Compound  Symmetry  System  Functional  Remark  Result
SrPSe<sub>3</sub>  P2<sub>1</sub>/c, no. 14  sulfur at the selenium position (site 2 of 3), site fraction 1/24  HSE06  -  substitution energy -0.22 eV
BaMnP<sub>2</sub>Se<sub>8</sub>  P-3, no. 147  silicon at the phosphorus position, site fraction 1/6  PBEsol  doubtful: the moment doesn't fit the electron count, so bands are partly filled on this k-mesh  total spin moment per cell 8.99 μB; maximum site-projected spin moment 2.637 μB
intermetallic IrNi  R-3m, no. 166  (10-10) slab, film 6.1 angstroms in thickness  r2SCAN+rVV10  -  computed band gap 0.00 eV
tetragonal TaEuBa2O6  I4/m  point defect S_{O} (6-fold site), site fraction 1/18  PBEsol  -  average DOS within approximately ±0.4 eV of the Fermi level 0.661 states/eV per atom; spin polarization ratio near the Fermi energy 99.58 %; total spin moment per cell 18 μB; maximum site-projected spin moment 6.065 μB
SnGeTe3  Ima2  (010) surface, 12.6 Å film  r2SCAN  doubtful  average DOS within approximately ±0.2 eV of the Fermi level 0.281 states/eV per atom
Sr3Al2SnO9  P-3m1  neutral Sr vacancy (site 2 of 2), 45-atom cell, from the pure elements  r2SCAN-L  doubtful: it includes the strain energy of another functional's geometry  ΔE<sub>f</sub> 9.16 eV
Sr8Cu7Pd  Pmm2  middle pair  BEEF-vdW  -  average DOS within approximately ±0.4 eV of the Fermi level 0.598 states/eV per atom
barium platinum gallium germanide (Ba<sub>2</sub>Pt<sub>6</sub>GaGe)  R-3m, no. 166  -  BEEF-vdW  -  average DOS within approximately ±0.4 eV of the Fermi level 0.393 states/eV per atom
niobium tungsten oxide (NbWO<sub>5</sub>)  P4/nmm, no. 129  -  PBEsol  -  formation energy -2.34 eV atom⁻¹
BaInTeO<sub>6</sub>  P312, no. 149  (11-20) slab, film 8.2 angstroms in thickness  HISS  doubtful: it includes the strain energy of another functional's geometry  γ<sub>surf</sub> 0.93 J/m2
Zr2Ta3Si4  P21/c  (010) surface, 6.8 Å film  HSE06  -  workfunction 3.64 eV
intermetallic Mg<sub>4</sub>Rh<sub>2</sub>Ag<sub>3</sub>  P-3m1, no. 164  -  PET-MAD-S 1.6 (machine-learned potential)  -  B<sub>0</sub> 94 GPa
silver cadmium gallium oxide (AgCd<sub>2</sub>GaO<sub>4</sub>)  I-42m, no. 121  (1 0 0) slab, film 10.2 angstroms in thickness  SevenNet-l3i5 (machine-learned potential)  -  γ<sub>surf</sub> 1.00 J/m2
cobalt aluminum silicide (Co<sub>2</sub>AlSi)  -  (110) surface slab, approximately 8 Å thick, indexed in the ordered unit cell, with Ga on the outermost Al sites  HISS  doubtful  workfunction 4.62 eV
K<sub>2</sub>GeF<sub>6</sub>  Fm-3m, no. 225  (1 1 1) slab, film 14.2 angstroms in thickness  PBEsol  -  EA 1.90 eV
SiP  -  neutral missing phosphorus atom in a sheet, 64-site supercell, μ_P at the P-rich limit  LDA  doubtful: it includes the strain energy of another functional's geometry  ΔE<sub>f</sub> 2.87 eV